First-principles data

Ti4Cu5Ag [Cmmm] | r2SCAN | average nearest-neighbor distance around Ag (CN = 14): 2.892 Å
Ta8Ag3Au [P1] | r2SCAN | average nearest-neighbor distance around Ag (CN = 14): 3.064 Å